Computed values

PBEsol on HSE06 geometries predicts that Al on In's site next to Al on In's site in bixbyite In2O3 in Ia-3 (charge +1, spin 1/2, on the In site with 6 O at a mean 2.18 Å and the In site with 6 O at a mean 2.19 Å, about C1 symmetry, nucleus: In with 6 O at 2.11 to 2.34 Å, 2.34 Å from the atom with the most spin) (remark: the isotropic part lacks core polarization) has an isotropic ¹¹⁵In hyperfine coupling a of -57.5 MHz and an axial ¹¹⁵In hyperfine coupling b (A∥ = a + 2b) of -0.59 MHz.